{"formula": "HfZrW2N4", "sg": "I-4m2", "case": "same cell size and shape as HfZrTi2N4", "xc": "r2SCAN", "average nearest-neighbor distance ⟨d_NN⟩ [Å]": 2.184, "average of the 6 shortest interatomic distances from the W site [Å]": 2.200}
{"formula": "K2PdBr4", "sg": "P4/mmm", "case": "same cell size and shape as K2PdCl4", "xc": "r2SCAN", "average nearest-neighbor distance ⟨d_NN⟩ [Å]": 2.665, "mean first-shell distance at the Br site [Å]": 2.441}
{"formula": "delafossite AgInO2", "sg": "R-3m", "case": "+4.5% biaxial strain in the (0001) plane, other dimensions held", "xc": "PBEsol", "average nearest-neighbor distance ⟨d_NN⟩ [Å]": 2.133, "minimum distance from O to its nearest neighbors [Å]": 2.100, "maximum distance from O to its first-shell neighbors [Å]": 2.232}
{"formula": "SnSi3", "sg": "P3m1", "case": "biaxially strained by +2% in the (0001) plane, cell otherwise fixed", "xc": "r2SCAN", "average nearest-neighbor distance ⟨d_NN⟩ [Å]": 2.448, "minimum distance from Si to its nearest neighbors [Å]": 2.377, "maximum distance from Si to its first-shell neighbors [Å]": 2.625}